DFT results

Calculations on Ag2InBS4 (space group I-4, tetragonal) with GW (G₀W₀@r2SCAN) yield a calculated band gap of 2.18 eV.

With hybrid DFT (HSE06), we obtain for 1T-Gd2CBr2 a calculated direct gap Eg^dir of 1.05 eV.

With DFT (r2SCAN), we obtain for Pt2CuGa (space group Cmmm) an elastic stiffness constant C44 of 78.4 GPa, an elastic stiffness constant C55 of 54.7 GPa and an elastic stiffness constant C66 of 85.0 GPa.

With r2SCAN + SOC, we obtain for Cs2InCrCl6 (space group Fm-3m, cubic) a m_orb(Cr) for M ∥ [1 1 −1] of -0.018 μ_B and a m_orb(Cr) for M ∥ [1 −1 0] of -0.018 μ_B.

With DFT (r2SCAN), we obtain for La2AuAl7 (space group P-4m2, tetragonal) a 3p orbital population per Al atom (occupied states) of 2.2 and a barycentre of the filled part of the Al 3p band referenced to the Fermi energy of -3.43 eV.

Calculations on PdTi3Te6 (space group R-3, rhombohedral) with DFT (r2SCAN) yield a ρλ along the worst axis of 33.3 ×10⁻¹⁶ Ω m².

With r2SCAN shifted to the HSE06 gap, we obtain for NaBa4B10O18ClF2 (space group P21/c) a n (λ = 589 nm, E at 5° to c) of 1.65, a refractive index at 589 nm for light polarized along b of 1.65 and a n(589 nm) nearly ⊥ bc of 1.66.

Calculations on Cu2HfIn (space group P63/mmc, hexagonal) with DFT (r2SCAN) yield a 5p orbital population per In atom (occupied states) of 2.7 and a barycentre of the filled part of the In 5p band referenced to the Fermi energy of -3.19 eV.

With r2SCAN+rVV10, we obtain for K2Pu2ZrSe6 (space group C2/m) an energy above the convex hull of 16 meV per atom, a cohesive energy of 4.61 eV per atom, a density ρ of 5.55 g/cm3 and a formation energy with SOC of -1.734 eV per atom.

With DFT (r2SCAN), we obtain for RhPd6Zn5 (space group Cmmm, orthorhombic) an average imaginary part of the interband relative permittivity (800–2500 nm) of 48.

With DFT (r2SCAN), we obtain for V7Ru5 (space group Cmmm, orthorhombic) a DOS(EF) of 0.88 per eV per atom.

Calculations on Co(NO3)2·2H2O (space group P21/c, monoclinic) with r2SCAN+U+rVV10 yield a cobalt electric field gradient (Vzz) of 10.0 ×10²¹ V/m², an EFG asymmetry (Co) of 0.74, a Co NQCC (absolute value) of 102 MHz, a Co NQR frequency ν_NQR (highest line) of 20.5 MHz, a nitrogen electric field gradient (Vzz) of -0.78 ×10²¹ V/m² and an EFG asymmetry (N) of 0.85.